First-principles data

## Ba2TcSe4 [I4/mmm]
DFT-PBEsol results
volume: 27.1 Å³/atom

## C16H4Cl4P4 [P-1]
r²SCAN+D3(BJ) results
volume: 14.6 Å³/atom